First-principles data

clean monoclinic HfO₂(1̄11) slab, surface Hf atom (bonded to 6 O, and to O of the adsorbate; 1.3 Å below the adsorbate-free surface's top heavy atom) beside intact adsorbed CO2, coverage 0.76 × 10¹⁴ cm⁻² / r²SCAN ΔSCF on r²SCAN+rVV10 geometries (remark: its lab check passed, but had no case like this; less sure for a transition metal in a compound) / XPS chemical shift of Hf 4f7/2 from the substrate component: 0.12 eV / initial-state term of ΔEB(Hf 4f7/2) relative to the substrate line: 0.02 eV / Hf 4f7/2 XPS shift due to final-state effects, measured from the substrate's own peak: 0.10 eV
α-cristobalite SiO2(101) with 4.9 single silanols per nm², Hf atom (in a molecule with no bond to the surface; bonded to 4 N) of intact adsorbed Hf(NEtMe)4, coverage 0.61 per nm² / PBEsol ΔSCF on r²SCAN+rVV10 geometries (remark: not checked against measurements; at best metastable, as a reacted form is lower; less sure for a transition metal in a compound) / chemical shift of the Hf 4f7/2 binding energy relative to hafnium bonded to 4 nitrogen atoms in gaseous tetrakis(ethylmethylamido)hafnium: 0.20 eV